At the r2SCAN meta-GGA level, Pb incorporated on the Ag sublattice (Pb$_{Ag}$) (site 1 of 5) in Au$_{3}$Ag$_{12}$Cu (P4/mmm) (1 in every 24 substituted) shows a DOS near E$_{F}$ (about ±0.4 eV) of 0.292 states/eV per atom. At the HSE06 hybrid DFT level, the (110) surface plane of LaYAgCu (F$\bar{4}$3m) (12.7 Å thick layer) shows a DOS near E$_{F}$ (about ±0.2 eV) of 0.726 states/eV per atom. According to PBEsol+D3(BJ), Si incorporated on the P sublattice (Si$_{P}$) (site 3 of 3) in Al$_{4}$NP$_{3}$ (R3m) (1 in every 12 substituted) (remark: doubtful: the moment doesn't fit the electron count, so bands are partly filled on this k-mesh) has a theoretical occupied-unoccupied gap of 0.000 eV. According to DFT (PBEsol), the (11$\bar{2}$0) surface plane of SrCa$_{8}$Pd$_{6}$ (R$\bar{3}$) (8.6 Å thick layer) has a DOS near E$_{F}$ (about ±0.2 eV) of 0.345 states/eV per atom. According to r2SCAN+SOC, Cu incorporated on the Rh sublattice (Cu$_{Rh}$) in Nb$_{2}$Mn$_{3}$Rh (P6$_{3}$/mmc) (1 in every 6 substituted) has a DOS near E$_{F}$ (about ±0.4 eV) of 0.976 states/eV per atom. At the DFT (PBEsol) level, a (100) film of ZnIn8 (about 10 Å thick ({110} on the underlying cubic axes)) shows a work function φ of 3.84 eV. According to HSE06 hybrid DFT, the (100) surface plane of PuOF (P4/nmm) (7.8 Å thick layer) has a magnetic moment of 1.67 μB per atom. At the r2SCAN meta-GGA level, the (010) surface of BiGaO3 (Pmc21) (11.8 Å film) shows a surface energy of 1.12 J/m^2. At the HSE06 hybrid DFT level, C substituting for S in zinc-blende CdS (F-43m) (1 in 16) (remark: doubtful: the run may have ended in a false, metastable or unconverged electronic or spin state) shows a theoretical largest eigenvalue gap in the neighborhood of the Fermi level of 0.771 eV and a theoretical occupied-unoccupied gap of 0.200 eV. As measured, undoped CdS (sphalerite, F-43m) has a band gap of 2.4 eV. At the DFT (PBEsol) level, the (010) surface plane of CuBSe$_{2}$ (Pna2$_{1}$) (7.3 Å thick layer) shows an ionization potential of 5.02 eV. At the DFT (PBEsol) level, Sr incorporated on the Ca sublattice (Sr$_{Ca}$) in Ba$_{3}$Ca (C2/m) (1 in every 8 substituted) shows a substitutional energy of -0.07 eV. According to HISS, the (001) surface plane of Ba$_{8}$Ca (I4/mmm) (9.4 Å thick layer) (remark: doubtful: it includes the strain energy of another functional's geometry) has a surface energy of 0.30 J/m^2. At the HSE06 hybrid DFT level, the (11$\bar{2}$0) surface plane of MgLa$_{2}$NbO$_{6}$ (R$\bar{3}$) (5.7 Å thick layer) shows a theoretical min. direct gap of 0.359 eV. According to DFT (PBEsol), a neutral P-on-As antisite (P$_{As}$) in Ga$_{4}$PAs$_{2}$Sb (P$\bar{4}$2m) (32-atom cell, chemical potentials of the pure elements) has a formation energy E$_{f}$ of -0.10 eV. According to r2SCAN+D4, the (11$\bar{2}$0) surface plane of GaAlAsSb (R3m) (8.4 Å thick layer) has an ionization potential of 5.12 eV. At the r2SCAN meta-GGA level, a neutral Bi interstitial in Ca2BiAs (P4/mmm) (32-atom cell) shows a maximum host-atom displacement Δr$_{max}$ of 0.605 angstrom. At the r2SCAN meta-GGA level, Mg$_{2}$Cd$_{3}$Se$_{2}$Te$_{3}$ (I$\bar{4}$m2) shows an average electron effective mass of 0.16 m_0. At the MGGAC level, the (100) surface plane of B19′ NiTi (5.6 Å thick layer) shows a work function φ of 3.15 eV. At the r2SCAN meta-GGA level, the (11$\bar{2}$0) surface plane of SrCaNCl (R3m) (3.7 Å thick layer) shows a surface energy of 0.67 J/m^2. According to SOGGA11, Au incorporated on the Ti sublattice (Au$_{Ti}$) in Ti$_{2}$ZnN MAX phase (1 in every 16 substituted) has a DOS near E$_{F}$ (about ±0.4 eV) of 0.547 states/eV per atom. At the rev-vdW-DF2 level, Ta incorporated on the Nb sublattice (Ta$_{Nb}$) in NbVSb$_{4}$ (Cm) (1 in every 6 substituted) shows a DOS near E$_{F}$ (about ±0.4 eV) of 0.374 states/eV per atom. According to r2SCAN meta-GGA, the (010) surface plane of Ti$_{2}$Mo$_{2}$CN (Imm2) (6.3 Å thick layer) has a mean NN distance of 2.026 angstrom, a distance between the top and bottom atomic planes of the slab of 4.626 angstrom and a shortest interatomic distance of 1.967 angstrom. At the OFR2 level, La$_{2}$RhIn$_{8}$ (Cmmm) shows a DOS near E$_{F}$ (about ±0.4 eV) of 0.418 states/eV per atom. At the HSE06 hybrid DFT level, a neutral Zn-on-Pd antisite (Zn$_{Pd}$) in Pd$_{2}$NiZn (P4/mmm) (simulation box of 32 atoms) shows a DOS near E$_{F}$ (about ±0.4 eV) of 0.440 states/eV per atom. According to r2SCAN meta-GGA, a neutral Ti monovacancy (V$_{Ti}$) (site 1 of 2) in SrCaTi$_{2}$N$_{4}$ (P4mm) (simulation box of 32 atoms) (remark: doubtful: the moment doesn't fit the electron count, so bands are partly filled on this k-mesh) has a theoretical largest eigenvalue gap in the neighborhood of the Fermi level of 1.234 eV and a theoretical occupied-unoccupied gap of 0.000 eV. According to HSE06 hybrid DFT, the (010) surface plane of Cd$_{3}$S$_{2}$Se (Cc) (7.3 Å thick layer) has an EA of 3.98 eV. At the r2SCAN+D3(BJ) level, HfZr3Zn8 (P3m1) shows a DOS near E$_{F}$ (about ±0.4 eV) of 0.904 states/eV per atom. At the HSE06 hybrid DFT level, Na15PbLi16S16 (I4mm) shows a theoretical largest eigenvalue gap in the neighborhood of the Fermi level of 2.189 eV, a theoretical occupied-unoccupied gap of 1.144 eV and a maximum atom-resolved spin moment of 0.314 μ_B. According to PBEsol+DMFT, Li incorporated on the Si sublattice (Li$_{Si}$) (site 2 of 3) in Nb$_{5}$Si$_{3}$ (Fmmm) (1 in every 12 substituted) has a largest lasting magnetic moment of any d shell in the paramagnetic regime of 0.088 μ_B and a max. instantaneous d moment of 1.733 μ_B. According to r2SCAN meta-GGA, a neutral Al-on-Ir antisite (Al$_{Ir}$) in Ti$_{2}$IrNiCu$_{2}$Al$_{2}$ (P$\bar{4}$m2) (32-atom cell, chemical potentials of the pure elements) has a formation energy E$_{f}$ of 1.88 eV. According to DFT (PBEsol), Sc$_{3}$RhPt$_{3}$ (R$\bar{3}$) has a DOS near E$_{F}$ (about ±0.4 eV) of 0.509 states/eV per atom. At the SCAN level, W substituting for Ta (site 1 of 2) in ZrTa3C4 (C2/m) (16.7% W) shows a DOS near E$_{F}$ (about ±0.4 eV) of 0.309 states/eV per atom.